Relaxed structures from a DFT study of the aqueous cleavage of the Si-F bond of Si(OH)3-F by water (helped by H3PO4); 3 further explicit waters

They can include metastable forms and fragments. Learned potentials proposed many of the starting structures.

An intermediate (1 F, 14 H, 11 O, 1 P and 1 Si atoms, singlet), relaxed in B3LYP-D4 in a continuum of water:
28
pbc="F F F"
O 1.762 -1.282 -0.408
Si 2.245 0.315 -0.186
O 1.296 1.248 0.79
O 3.423 0.954 -1.16
F 3.297 -0.072 1.07
O 0.302 0.019 3.058
O -2.612 -1.316 0.295
P -1.815 -1.334 -1.026
O -2.826 -2.094 -1.977
O -0.585 -2.303 -0.912
O -1.401 0.016 -1.531
O 1.084 0.744 -1.674
O -1.203 2.188 0.127
O -2.162 0.427 1.997
H 2.197 -1.908 0.193
H 0.475 1.676 0.45
H 4.314 0.918 -0.783
H 0.754 0.443 2.291
H 0.583 -0.909 3.032
H -2.395 -0.564 1.031
H -2.489 -2.287 -2.869
H 0.316 -1.877 -0.727
H 1.447 0.541 -2.552
H 0.124 0.428 -1.661
H -1.429 1.541 -0.579
H -1.46 3.062 -0.204
H -1.31 0.209 2.462
H -1.934 1.217 1.452

The products' complex (1 F, 14 H, 11 O, 1 P and 1 Si atoms, singlet), relaxed in B3LYP-D4 in a continuum of water:
28
pbc="F F F"
O 1.116 2.341 2.946
Si 0.791 1.677 1.486
O 1.661 0.301 1.494
O 1.215 2.763 0.345
F 0.734 2.123 -2.256
O 2.047 0.177 -2.446
O -0.687 -2.673 0.742
P -0.148 -2.183 -0.646
O 0.199 -3.523 -1.406
O 1.097 -1.362 -0.546
O -1.299 -1.503 -1.432
O -0.808 1.359 1.258
O -1.796 -0.928 2.353
O -1.585 0.973 -1.339
H 0.762 3.221 3.142
H 1.478 -0.352 0.773
H 1.028 2.574 -0.601
H 1.35 1.218 -2.38
H 1.928 -0.251 -3.309
H -1.121 -1.989 1.345
H -0.53 -4.161 -1.506
H -1.405 1.187 -0.391
H 1.694 -0.464 -1.757
H -1.19 0.568 1.712
H -2.766 -0.978 2.361
H -1.522 -1.077 3.274
H -0.848 1.409 -1.819
H -1.394 -0.447 -1.399
